Simulation summary

| Crystal | Symmetry | Case | Theory | Remark | Result |
|---|---|---|---|---|---|
| KLiCu<sub>2</sub>Cl<sub>4</sub> | I222 | - | HSE06 | - | average volume per atom 25 Å3/atom |
| LaV6Sn6 | P6/mmm | - | HSE06 | doubtful: it includes the strain energy of another functional's geometry | formation energy from the elements -0.3 eV/atom |
| Ru<sub>3</sub>CuAl<sub>8</sub> | Immm | (010) face, 12.5 Å film | r2SCAN | - | E<sub>surf</sub> 1.7 J m⁻² |
| CaCu<sub>9</sub>Cd<sub>2</sub> | - | (100) slab, about 8 Å thick, with Hg for the outermost Cd | SG4 | - | work function Φ 4.4 eV |
| CrTiHfN3 | Cm | Mn substituting for Ti (site 1 of 2), 1 in 6 | MACE-MPA-0 (machine-learned potential) | - | substitutional energy 3.2 eV |
| PdAu<sub>9</sub>Ag<sub>2</sub> | P4/mmm | V<sub>Ag</sub><sup>0</sup> center, 24-atom cell | LDA | - | electronic DOS in a window of about ±0.4 eV centered on the Fermi energy 0.314 states/eV per atom |
| NbCl<sub>3</sub>Br | C2/m | - | r2SCAN+D3(BJ) | - | bulk modulus K 18 GPa |
| Mn<sub>4</sub>FeNi<sub>5</sub> | P4/mmm | - | PBEsol | - | second-order elastic constant C<sub>13</sub> 176.5 GPa; second-order elastic constant C<sub>33</sub> 199.6 GPa; second-order elastic constant C<sub>44</sub> 123.1 GPa; max. atomic spin moment m<sub>s</sub> 3.430 μB; ν (Hill average) 0.357; aggregate compressional wave velocity V<sub>P</sub> 5.584 km s⁻¹ |
| SrIr2Si2 | I4/mmm | (100) surface, 16.4 Å film | r2SCAN | - | electronic DOS in a window of about ±0.2 eV centered on the Fermi energy 0.437 states/eV per atom |
| Ir<sub>2</sub>Ni<sub>3</sub>Cu<sub>3</sub>Al<sub>8</sub> | P4mm | Li<sub>Cu</sub> center (next to 8 Al, 1 Cu and 5 Ir), 1 in 6 | r2SCAN | - | substitutional energy -0.4 eV |
| Na<sub>2</sub>ScSbS<sub>4</sub> | P2/m | - | WC | - | formation energy from the elements -1.3 eV/atom |
| BaWO<sub>4</sub> (barium tungstate) | C2/c | Se<sub>W</sub> center, 1 in 4 | HSE06 | doubtful | substitutional energy 5.7 eV |